{"formula": "Cs2TlMnCl6", "case": "thin (110)-oriented layer, around 8 Å in thickness, indices relative to the ordered structure's axes, outermost Cl exchanged for Br", "xc": "HSEsol", "calculated band gap [eV]": 0.00}
{"formula": "orthorhombic CsK2Cl3", "sg": "Immm", "xc": "DFT-r2SCAN", "calculated band gap [eV]": 5.55}
{"formula": "hexagonal Sc3Pd2Zn3(10-10) surface", "sg": "P-62m", "case": "film thickness 17.9 Å", "xc": "DFT-r2SCAN", "calculated band gap [eV]": 0.00}
{"formula": "MoRuGe", "sg": "P-6m2", "xc": "DFT-HSE06", "calculated band gap [eV]": 0.00}
{"formula": "tetragonal ordered Ta0.125Nb0.875", "sg": "I4/mmm", "xc": "DFT-HSE06", "calculated band gap [eV]": 0.00}
{"formula": "monoclinic vanadium(IV) telluride", "sg": "C2/m", "xc": "HSE03", "calculated band gap [eV]": 0.00}
{"formula": "rhombohedral Pd2SnPbF12", "sg": "R-3m", "xc": "GW (G₀W₀@HSE06)", "calculated band gap [eV]": 4.74}
{"formula": "hexagonal Zr2V3Ir(10-10) surface", "sg": "P63/mmc", "case": "film thickness 4.4 Å", "xc": "HSE12s", "calculated band gap [eV]": 0.00}
{"formula": "hexagonal Mg3Sc3Pd2Au(10-10) surface", "sg": "P-62m", "case": "film thickness 18.7 Å", "xc": "DFT (LDA)", "calculated band gap [eV]": 0.00}
{"formula": "monoclinic Na2ThAg2Se4", "sg": "C2/m", "xc": "DFT-r2SCAN", "calculated band gap [eV]": 1.56}
{"formula": "tetragonal SrHg2In2(1 0 0) surface", "sg": "I4/mmm", "case": "film thickness 4.6 Å", "xc": "DFT-r2SCAN", "calculated band gap [eV]": 0.00}
{"formula": "monoclinic PtSTe", "sg": "P21/m", "xc": "DFT-HSE06", "calculated band gap [eV]": 0.00}
{"formula": "orthorhombic NbMo3C4", "sg": "Fmm2", "xc": "HISS", "calculated band gap [eV]": 0.00}
{"formula": "tetragonal CrMn2Co(1 1 0) surface", "sg": "P4/mmm", "case": "film thickness 8.1 Å", "xc": "DFT (LDA)", "remark": "doubtful", "calculated band gap [eV]": 0.00}
{"formula": "Y3Sn7", "sg": "Cmmm", "xc": "MVS", "calculated band gap [eV]": 0.00}
{"formula": "tetragonal CoNiCu3Al5(1 1 0) surface", "sg": "P4mm", "case": "film thickness 8.2 Å", "xc": "DFT-HSE06", "calculated band gap [eV]": 0.00}